DFT results

HSE12 gives As2 La4 Nb1 Te1 (P2/m) (remark: doubtful: the run may have ended in a false, metastable or unconverged electronic or spin state) a lowest optical phonon at the zone centre (negative if imaginary) of -103.4 cm⁻¹.
rVV10 gives C4H12F4O2Te2Sn2 (P-1) a lowest optical phonon at the zone centre (negative if imaginary) of 45.10 cm⁻¹.
MACE-MPA-0 (machine-learned potential) gives Ca1 Hf2 O6 Sr1 (P4/mmm) a lowest optical phonon at the zone centre (negative if imaginary) of -134.6 cm⁻¹.
MACE-MPA-0 (machine-learned potential) predicts that Pd3 Ru1 Te6 (Cm) has a lowest optical phonon at the zone centre (negative if imaginary) of 17.30 cm⁻¹.
MACE-MPA-0 (machine-learned potential) predicts that Ca3 Gd1 N1 P2 (Immm) has a lowest optical phonon at the zone centre (negative if imaginary) of 77.88 cm⁻¹.
PET-OMat-S (machine-learned potential) gives Cr3 Ni1 (Pm-3n) a lowest optical phonon at the zone centre (negative if imaginary) of 144.1 cm⁻¹.
PET-OMat-S (machine-learned potential) predicts that Cu1 Li2 Sr1 (Cmcm) has a lowest optical phonon at the zone centre (negative if imaginary) of 53.46 cm⁻¹.
MACE-MPA-0 (machine-learned potential) predicts that Bi1 C2 Hg1 Zr4 (P-6m2) has a lowest optical phonon at the zone centre (negative if imaginary) of 42.94 cm⁻¹.
PET-OMat-S (machine-learned potential) gives Al1 Ga4 La2 Li3 (P-4m2) a lowest optical phonon at the zone centre (negative if imaginary) of 44.94 cm⁻¹.
PBEsol gives Cu1 Nb4 Pt1 W2 (R-3m) a lowest optical phonon at the zone centre (negative if imaginary) of 62.80 cm⁻¹.
PET-OMat-S (machine-learned potential) predicts that N6 Sr1 (P21/m) has a lowest optical phonon at the zone centre (negative if imaginary) of 58.12 cm⁻¹.
PBEsol predicts that Cd1 U1 (P4/mmm) has a lowest optical phonon at the zone centre (negative if imaginary) of 92.19 cm⁻¹.
SevenNet-0+D3(BJ) (machine-learned potential) predicts that Be2 Cs2 F8 Sr1 (R-3m) has a lowest optical phonon at the zone centre (negative if imaginary) of -72.95 cm⁻¹.
MACE-MPA-0 (machine-learned potential) gives Fe1 Mn1 V1 Zn1 (F-43m) a lowest optical phonon at the zone centre (negative if imaginary) of 189.8 cm⁻¹.
PBEsol predicts that In1 O1 Sc3 (Pm-3m) has a lowest optical phonon at the zone centre (negative if imaginary) of 152.4 cm⁻¹.
SevenNet-l3i5 (machine-learned potential) predicts that Au1 Ba2 Pd4 Sb3 (P-4m2) has a lowest optical phonon at the zone centre (negative if imaginary) of -29.85 cm⁻¹.
MACE-MPA-0 (machine-learned potential) gives Co1 N2 Ti2 (I4/mmm) a lowest optical phonon at the zone centre (negative if imaginary) of 150.4 cm⁻¹.
PET-MAD-S 1.6 (machine-learned potential) predicts that Ag2 K1 Rb1 Te2 (P-3m1) has a lowest optical phonon at the zone centre (negative if imaginary) of 38.91 cm⁻¹.
PET-OMat-S (machine-learned potential) gives Nb4Co4SiGe3 (P-43m) a lowest optical phonon at the zone centre (negative if imaginary) of 135.1 cm⁻¹.
PBEsol predicts that Al1 Ta1 W6 (R-3m) has a lowest optical phonon at the zone centre (negative if imaginary) of 108.5 cm⁻¹.
MACE-MPA-0 (machine-learned potential) gives Ba2 Bi1 Lu1 O6 (C2/m) a lowest optical phonon at the zone centre (negative if imaginary) of 13.80 cm⁻¹.
PBEsol predicts that SiGe (P-3m1) has a lowest optical phonon at the zone centre (negative if imaginary) of 60.14 cm⁻¹.
PBEsol predicts that Al2 Ba1 O6 Zr1 (P21/c) has a lowest optical phonon at the zone centre (negative if imaginary) of -62.46 cm⁻¹.
MACE-MPA-0 (machine-learned potential) predicts that CsErO2 (R-3m) has a lowest optical phonon at the zone centre (negative if imaginary) of 44.00 cm⁻¹.
HSE06 gives RuCuCo2Al4 (I4/mmm) a lowest optical phonon at the zone centre (negative if imaginary) of 140.9 cm⁻¹.
SevenNet-0 (machine-learned potential) gives antiperovskite Yb3AlC (Pm-3m) a lowest optical phonon at the zone centre (negative if imaginary) of 43.60 cm⁻¹.
PBEsol predicts that Al6 Ba4 O12 Se1 (I-43m) has a lowest optical phonon at the zone centre (negative if imaginary) of 78.07 cm⁻¹, a mean electronic relative permittivity of 3.106, a long-wavelength refractive index (mean over directions) of 1.762 and a birefringence (extraordinary less ordinary index) of 0.000.
rVV10 gives C7H4BrNS (P21) a lowest optical phonon at the zone centre (negative if imaginary) of 33.05 cm⁻¹.
PBEsol predicts that Cd1 Ge1 Mg1 (F-43m) has a lowest optical phonon at the zone centre (negative if imaginary) of 135.8 cm⁻¹.
PBEsol predicts that Mn2 Rh3 Sb1 (P-3m1) has a lowest optical phonon at the zone centre (negative if imaginary) of 125.9 cm⁻¹.
PBEsol predicts that InAlPSb (P2221) has a lowest optical phonon at the zone centre (negative if imaginary) of 44.28 cm⁻¹.
rVV10 gives Bi2 Rb2 S1 Sc2 (I4/mmm) a lowest optical phonon at the zone centre (negative if imaginary) of 49.15 cm⁻¹.